First-principles data

| Formula | Space group | System | Theory | Remark | Result |
|---|---|---|---|---|---|
| a single Re adatom on monolayer MoS2 | - | - | r²SCAN+rVV10 | this method missed its lab check on metal adatoms; one such structure, met by chance | adsorption energy relative to the gas-phase atom after incorporation into or restructuring of the surface -3.392 eV |
| HfZrO4 | Pc | Si on Hf's site next to a vacancy of O, polar orthorhombic phase, Hf and Zr in alternate (001) planes, charge -1, spin 1/2, on the O site with 2 Hf and 1 Zr at a mean 2.11 Å, about C1 symmetry, nucleus: O with 1 Hf at 2.02 Å and 2 Zr at 2.03 to 2.10 Å, 3.1 Å from the atom with the most spin | r²SCAN on HSE06 geometries | - | CQ(¹⁷O) -0.97 MHz; ∫(ρ↑ − ρ↓) dV over the atom's Voronoi cell 0.022 electrons |
| CHCOH adsorbed on the Rh(100) surface | - | - | RPBE//rev-vdW-DF2 | the same calculation in rev-vdW-DF2 missed its lab check | surface binding energy of the adsorbate, Eb (negative if bound) -3.09 eV; E_form (ref. CH4(g), H2O(g), H2(g)) 2.55 eV |
| interstitial O near the interface of amorphous Al2O3 on amorphous InGaZnO4 | - | 4.4 Å into the amorphous InGaZnO4 from interface 1, bonded to 2 O at charge +2, bonded to 2 Ga + 1 Zn at charge -2 | HISS | one site in one model; includes a wider rearrangement of the stack; the defect moves or rebonds away from this site; its depth differs with its charge; the same calculation in HSE06 missed its lab check | disproportionation energy U_eff for 2 D^q → D^(q+1) + D^(q−1), q = +1 -0.17 eV |
| CH3OH on Ru(0001) precovered with C7H11 (2,4-dimethylpentadienyl) at 1.3 per nm² | - | 1.59 nm² cell, dmpd: 2,4-dimethylpentadienyl | rev-vdW-DF2 | - | shortest O–Ru bond length between adsorbate and surface 2.32 angstrom; r(C–H) within the adsorbate 1.10 angstrom; r(C–O) within the adsorbate 1.45 angstrom; r(O–H) within the adsorbate 0.99 angstrom |
| reaction Mo(CH3C(O)CC(CH3)O)(acac)* → Mo(acac)* + CH3C(O)CC(CH3)O* on Mo(110) precovered with 11.4 O per nm² | - | 1.75 nm² cell, acac: acetylacetonate | r²SCAN+rVV10//rev-vdW-DF2 | the same calculation in rev-vdW-DF2 missed its lab check on clean surfaces' barriers; the layer rearranges into a higher form than its reference, and a lower one may exist; an adsorbed state may be short-lived; the layer has a lower arrangement that the search missed; the barrier may be too low, as DFT didn't follow the whole path | Ea from the adsorbed reactant 1.43 eV |
| Ta | Im-3m | Hf in solid solution | optB86b-vdW on r²SCAN geometries | the same calculation in r2SCAN missed its lab check on differences between solutes | activation energy for vacancy-mediated diffusion at equilibrium, referenced to the most stable site 3.60 eV |
| ZrSi2 | Cmcm | C bound to the Si vacancy, energetically preferred site on the Si sublattice | PBEsol on rescaled r²SCAN geometries | not checked against measurements | log10 of the vacancy concentration per host atom required to trap 50% of the C at 100 °C -25.6; log10 of the vacancy concentration per host atom required to trap 50% of the C at 400 °C -14.7; log10 of the vacancy concentration per host atom required to trap 50% of the C at 800 °C -9.6 |
| amorphous 2:3:1 indium-gallium-zinc oxide | - | In atom (with a share of the trapped electrons; neighbours O at 2.09, 2.16, 2.27 and 2.50 Å; nearest metal In at 2.92 Å; 1.61 Å from the defect) at an O vacancy holding one H (charge -1; as H on metal; the missing O was bonded to 2 In and 2 Ga; nearest metals In at 1.6 Å, In at 2.1 Å, Ga at 2.2 Å, Ga at 2.3 Å and Zn at 3.4 Å) | LAK ΔSCF on r²SCAN geometries | not checked against measurements; a learned potential made the glass; metals trap two of the electrons, and in HSE06 such forms are almost never as stable as charge +1; without the cell's charged background, about 0.2 eV higher per unit of positive charge | In 3d core-level binding energy shift relative to the In average in the defect-free film -0.28 eV |
| Pmc2₁ MgZnO2 with an Sb-for-Zn substitution level of 3.12% (6.6×10²⁰ cm⁻³) | - | ordered alloy host, neutral dopants in a periodic supercell, lattice fixed at undoped r2SCAN values, Cs site, without spin-orbit coupling | r2SCAN | the same calculation in HSE06 missed its lab check; another form is close in energy, and other methods may prefer it | calculated host band gap change from the same number of free electrons alone (jellium countercharge, no dopant atoms) -0.014 eV; upward shift of the absorption onset energy (pristine host, same electron density, uniform neutralising background) 0.747 eV; electron optical effective mass (undoped host, same electron concentration, jellium background) 0.438 m0; bare plasma energy of the jellium-doped host at the same electron density 1.44 eV |
| GaN(0001):Cl (3 Cl per 4 top Ga) | - | etch step *GaCl + *N + HF(g) + HF(g) → *GaCl-F + *N-H + HF(g), where F is shared with Ga and Ga (HF splitting its H-F bond over GaCl and N, with a second HF as the proton's relay), initial first coordination shell of one N: four Ga neighbors at 1.93, 1.94, 1.95, 1.98 Å, in-plane cell area 1.05 nm² | rev-vdW-DF2//r²SCAN+rVV10 | not checked against measurements; other bonds change too; the polar slab has an unscreened field | co-adsorption energy of both molecules before reaction (negative if bound) -0.72 eV; reaction energy from the separated reactants to the separated products, at the best site found 0.63 eV |
| amorphous HfOF2 | - | reaction Hf* + 4 F* + NH3(g) → Hf vacancy + HfF4(NH3)(g) at a top Hf atom (originally bonded to 6 F), 1.39 nm² cell | rev-vdW-DF2//r²SCAN+rVV10 | not checked against measurements; one site of one small amorphous model | overall reaction energy per atom removed 1.26 eV |
| amorphous 3:2:1 indium-gallium-zinc oxide | - | Ga atom (bonded to 4 O; 3.92 Å from the defect) at interstitial H (charge -1; as a hydroxyl; nearest metals Ga at 2.3 Å, Ga at 2.6 Å, Zn at 2.6 Å, Ga at 2.7 Å and In at 2.9 Å) | LAK on r²SCAN geometries | such values missed their lab check; a learned potential made the glass; it may ionize in a larger cell; metals trap two of the electrons, and in HSE06 such forms are almost never as stable as charge +1 | ⁷¹Ga quadrupole coupling constant (C_Q) -20.9 MHz |
| pristine NiAl(110) | - | ordered monolayer of the carboxylic acid C3H6O2 (R-COOH → RCOO* + ½ H2, R = ethyl), surface density 3.46 molecules per nm², 2 in each cell | optB88-vdW on rev-vdW-DF2 geometries | not checked against measurements; noisy by about 0.05 eV | work function of the bare surface 4.89 eV |
| amorphous In-Ga oxide (In:Ga = 1:5) | - | O atom (bonded to 4 Ga at 1.86 to 2.14 Å), defect-free, quenched sample 8 | HSE06 on r²SCAN geometries | such values missed their lab check; a learned potential made the glass | ¹⁷O quadrupolar coupling constant C_Q 2.66 MHz |
| GaAs | - | Ga antisite on the As site paired with Zn incorporated on the Ga sublattice (GaAs–ZnGa), lowest-energy configuration for each charge state | r2SCAN | the spin is unsure | lowest eigenvalue of the elastic dipole tensor in charge state +1, with the Fermi level at the VBM (positive for lattice expansion) -0.3 eV; median eigenvalue of Pij for q = +1 and EF = Ev (positive = lattice expansion) 4.8 eV; largest principal value of the elastic dipole tensor in charge state +1 with the Fermi level at the VBM (positive for lattice expansion) 4.8 eV |
| wurtzite ZnO(0001) film sandwiched between N-terminated HfN(111) electrodes under short-circuit conditions | - | 8 cation planes thick, rock-salt HfN strained to fit the film, abrupt single-domain model, at the interface that the polarization points toward | r²SCAN+rVV10 | not checked against measurements; an electrode reconstructed | d(outermost film cations–first electrode plane) 2.01 angstrom; first-layer buckling of the electrode 0.00 angstrom; Bader charge summed over the near half of the electrode, per interface area -2.72 e/nm²; mean Bader charge on the outermost oxygen atoms of the film -1.26 e; Δz_max of the film's O beyond its outermost cations -0.66 angstrom |
| Co/Os(0001) (single adatom, B step, triangular microfacet) | - | - | transition-state theory on PBEsol with r²SCAN+rVV10's prefactor | the same calculation in r2SCAN+rVV10 missed its lab check on barriers | terrace diffusion hop rate per path at 25 °C 490000 s⁻¹; terrace diffusion hop rate per path at 100 °C 1.1e+07 s⁻¹; terrace diffusion hop rate per path at 250 °C 4.1e+08 s⁻¹; terrace diffusion hop rate per path at 400 °C 3e+09 s⁻¹ |
| In-As cleavage by aqueous acetic acid in an In(OH)2(H2O)-AsH2 cluster representing InAs | - | explicit solvation by 3 further H2O, 1 mol dm⁻³ etchant, mechanism in which the metal first coordinates the new ligand | PBE0-D3(BJ)/SMD//B3LYP-D4 | this method missed its lab check; includes the metal's uptake of water; the metal may hold too few waters | G_rel of the 3rd TS (In-As bond-breaking step, T = 25 °C, zero at isolated reactants) 28.2 kJ mol⁻¹ |
| gaseous Ti(SH)3 | - | name: tris(sulfanyl)titanium | binary-encounter-Bethe (BEB) theory on G0W0 levels//ωB97X-D3(BJ) | not checked against measurements | maximum total EI cross section 16.6 Å²; electron impact energy at maximum σ_ion 62 eV |
| Co(CO)3(NO)* dissociation to Co(CO)2(NO)* and CO* on the Si-terminated CoSi2(111) surface at a precoverage of 8.1 Cl nm⁻² | - | A = 1.12 nm² | optB88-vdW//rev-vdW-DF2 | the same calculation in rev-vdW-DF2 missed its lab check on clean surfaces' barriers; the surface itself rearranges; the clean surface's value is doubtful | transition-state energy relative to that on the clean surface, both referenced to the gas phase 0.98 eV |
| α-cristobalite SiO2(101) with 2.4 OSiMe3 and 2.4 OH per nm² | - | reaction O-H* + AlMe3 → O-AlMe2* + CH4 (first ligand exchange), 1.63 nm² cell | transition-state theory on HSE06-D3(BJ)//r²SCAN+rVV10 with a CCSD(T) cluster correction | r2SCAN+rVV10 missed its lab check on barriers | log10 of the barrier-crossing rate in s⁻¹ per vacant site from the gas phase at 100 °C and 1 Torr 2.9; log10 of the barrier-crossing rate in s⁻¹ per vacant site from the gas phase at 200 °C and 1 Torr 2.0; log10 of the barrier-crossing rate in s⁻¹ per vacant site from the gas phase at 300 °C and 1 Torr 1.4; log10 of the barrier-crossing rate in s⁻¹ per vacant site from the gas phase at 400 °C and 1 Torr 1.0; base-10 log of the elementary-step rate constant, in s⁻¹, from the adsorbed initial state at 100 °C 3.7; base-10 log of the elementary-step rate constant, in s⁻¹, from the adsorbed initial state at 200 °C 5.3 |
| bromine-modified β-Si3N4(10-10), obtained from the clean surface by replacing 0.8 N/nm² with 3 Br apiece | - | cell area 1.32 nm² | r²SCAN+rVV10 | a rebuilt layer, which a real surface needn't reach; from a provisional projection | mean Br-Si ICOHP for added Br bonded to 1 Si -7.05 eV; mean ICOBI per Br–Si bond, added Br with 1 Si neighbors 0.92 |
| F-terminated monoclinic HfO2(001) (7.6 bridging F/nm²) | - | F atom (in C5HF6O2; bonded to C; F-C 1.33 Å; one of 3 alike) of reacted hexafluoroacetylacetone (enol) (split into C5HF6O2 (on Hf) and H (on O)), θ = 0.95 nm⁻² | HSE06 ΔSCF on r²SCAN+rVV10 geometries | not checked against measurements; one of several forms of this termination; the surface is metastable, as it has a lower form; other products may be lower | core-level F 1s binding-energy shift (relative to F bonded to C in gaseous Hhfac, F-C 1.35 Å) -0.60 eV |
| the gas-phase oxidative addition Ir(MeCp) + H2S → IrH(MeCp)(SH) | - | - | r²SCAN-D4//ωB97X-D3(BJ) | the same calculation in ωB97M-V missed its lab check on activation energies; strong spin-orbit coupling is left out | singlet TS enthalpy relative to isolated reactants (T = 298 K) -135.1 kJ mol⁻¹ |
| amorphous Si2N2O with 1.7 NH2, 3.4 OH and 3.4 NH per nm² | - | reaction NH2* + MeOH → OMe* + NH3 (surface group's replacement), simulation cell of area 1.18 nm² | HSE06-D3(BJ)//r²SCAN+rVV10 | one patch of a glass that a learned potential made | calculated band gap of the thin slab before the reaction step (surface states included) 5.19 eV; slab HOMO energy vs. vacuum before reaction -6.25 eV; E_LUMO − E_vac of the slab before reaction -1.06 eV |
| a-La2O3/a-SiO2 interface with a nearby oxygen vacancy | - | 6.0 Å deep in the a-SiO2 layer measured from interface 1, bonded to 2 Si | r2SCAN | one site in one model; shallow levels aren't counted | q for E_VBM ≤ EF ≤ E_CBM in a-La2O3 0.00 e |
| 4H-SiC | P63mc | vanadium incorporated on the Si sublattice paired with a vacancy on the C sublattice, lowest-energy configuration for each charge state | HSE06 | the spin is unsure; not checked against measurements | P_min (q = 0), lowest principal value of the elastic dipole tensor Pij (P > 0 for expansion) -9.5 eV; intermediate principal elastic dipole component, charge 0 (sign convention: positive = expansive) -2.6 eV; highest principal component of the elastic dipole tensor, P_max (charge state 0, positive for expansion of the host) 8.6 eV |
| hexagonal La2O3 | P-3m1 | Si on La's site next to Sr on La's site, charge +1, spin 1/2, about C1 symmetry, nucleus: O with 5 La at 2.61 to 2.81 Å and 3 O at 2.80 to 2.98 Å, with the most spin | r²SCAN on HSE06 geometries | a lower, rearranged state exists | CQ(¹⁷O) -14.0 MHz; ∫(ρ↑ − ρ↓) dV over the atom's Voronoi cell 0.796 electrons |
| β-Ga2O3 | No. 12 | technetium incorporated on the gallium sublattice, charge +2, spin 1, on the Ga site with 6 O at a mean 2.00 Å, about C1 symmetry, nucleus: Tc with 6 O at 1.84 to 2.05 Å, part of the defect and with the most spin | HSE06 | - | ∫(ρ↑ − ρ↓) dV over the atom's Voronoi cell 1.594 electrons; net s-electron spin within the atom's projector augmented-wave sphere 0.007 electrons; site-projected net spin of p character (PAW sphere) 0.005 electrons; d contribution to the site's PAW-sphere spin magnetisation 1.545 electrons; f component of the site's PAW-sphere spin magnetisation 0.002 electrons |
| cubic diamond (C) | - | substitutional N atom paired with a substitutional Sn atom (NC–SnC), lowest-energy configuration for each charge state | DD-r²SCAN | - | acceptor ionization energy (0/−) 4.01 eV; ∂(ε(0/-1) − E_VBM)/∂P 3 meV/GPa; pressure coefficient of the energy separation from the (0/-1) level up to the CBM 2 meV/GPa |
| amorphous 1:3:6 indium-gallium-zinc oxide | - | O atom (bonded to 4 Zn; 3.44 Å from the defect) at an O vacancy (charge 0; the missing O was bonded to 1 Ga and 3 Zn; nearest metals Ga at 1.6 Å, Zn at 1.7 Å, Zn at 1.8 Å, Zn at 2.7 Å and Zn at 3.0 Å) | r2SCAN | not checked against measurements; a learned potential made the glass; with the core hole its sign may differ | initial-state oxygen 1s core-electron binding energy minus its mean value in the film without defects 0.06 eV; initial-state chemical shift of the O 1s XPS binding energy from the same atom's defect-free value 0.04 eV |